| Compound | Case | Method | Remark | Mean segregation energy E$_{seg}$ per solute atom referenced to the lowest-energy site in bulk CoSi$_{2}$ (negative = favorable) [eV] |
|---|---|---|---|---|
| Cl at the asymmetric 61.9° grain boundary (1 -5 5)/(-7 -1 1) (Σ17) in fluorite CoSi2 | lowest arrangement found, 3.96 solute atoms per nm² | RPBE | not checked against measurements; the solute changed the boundary's structure; a lower structure may exist | -4.33 |